Calculated properties

rocksalt calcium oxide (Fm3̄m, cubic), Sc substituting for Ca, 1 out of 16; rVV10 (remark: doubtful: the moment doesn't fit the electron count, so bands are partly filled on this k-mesh); M_tot per cell 0.777 μ_B; maximum atom-resolved spin moment 0.159 μ_B
orthorhombic HfO₄Zn₂ (Imma, orthorhombic), Sb substituting for Zn (4-fold site), 1 out of 8; BEEF-vdW; M_tot per cell 0.999 μ_B; maximum atom-resolved spin moment 0.285 μ_B
monoclinic rubidium molybdate, Cl substituting for O (site 1 of 3), 1 out of 16; PBEsol (remark: doubtful: it relaxed to a cell whose proportions differ from the given one's by over 8%); M_tot per cell 1 μ_B; maximum atom-resolved spin moment 0.621 μ_B
triclinic HMgNa₃O₈P₂ (P1̄, triclinic), neutral vacant Na site (3-fold site), supercell size: 45 atoms; r2SCAN+D3(BJ); M_tot per cell 1 μ_B; maximum atom-resolved spin moment 0.097 μ_B
monoclinic BiGeLa₄Te₂ (P2/m, monoclinic), Gd substituting for La (next to 1 Bi, 2 Ge and 3 Te), 1 out of 16; HSEsol; M_tot per cell 7.069 μ_B; maximum atom-resolved spin moment 7.120 μ_B
Ti2TaPt3 (Imma), Mn substituting for Ti (next to 8 Pt, 2 Ta and 2 Ti), 1 in 12; PBEsol (remark: doubtful); M_tot per cell 1.348 μ_B
orthorhombic Br₄FeLi₂ (Cmmm, orthorhombic), Cr substituting for Fe, 1 out of 4; r2SCAN; M_tot per cell 16 μ_B; maximum atom-resolved spin moment 3.719 μ_B
delafossite CuAlO2 (R-3m), Ag substituting for Al, 1 in 16; r2SCAN+rVV10; M_tot per cell 2 μ_B; maximum atom-resolved spin moment 0.617 μ_B
γ-copper molybdate, Li substituting for Cu (site 1 of 3), 1 out of 6; r2SCAN+rVV10; M_tot per cell 4 μ_B; maximum atom-resolved spin moment 0.698 μ_B
tetragonal CaCu₂O₂ (I4₁/amd, tetragonal), Co substituting for Cu, 12.5% Co substitution; LDA+U; M_tot per cell 2 μ_B; maximum atom-resolved spin moment 2.010 μ_B
NpOI (P4/nmm), Te substituting for I, 1 in 8; LDA+U; M_tot per cell 31 μ_B; maximum atom-resolved spin moment 3.373 μ_B
hexagonal boron nitride, Co substituting for B, 1 out of 24; r2SCAN+rVV10 (remark: doubtful); M_tot per cell 4 μ_B; maximum atom-resolved spin moment 2.542 μ_B
orthorhombic Cs₂HfLi₂Se₄ (C222, orthorhombic), neutral Li on the Hf site, supercell size: 36 atoms; TM; M_tot per cell 1 μ_B; maximum atom-resolved spin moment 0.407 μ_B
rhombohedral AgCl₆InLi₂ (R3, rhombohedral), neutral vacant Li site (site 1 of 2), supercell size: 30 atoms; r2SCAN+rVV10; M_tot per cell 0.967 μ_B; maximum atom-resolved spin moment 0.268 μ_B
zinc silicate-II, Pt substituting for Zn, 1 out of 8; LDA; M_tot per cell 2 μ_B; maximum atom-resolved spin moment 1.282 μ_B
trigonal Ac₂ClNO (P3m1, trigonal), neutral N self-interstitial, supercell size: 30 atoms; PBEsol; M_tot per cell 1 μ_B; maximum atom-resolved spin moment 0.226 μ_B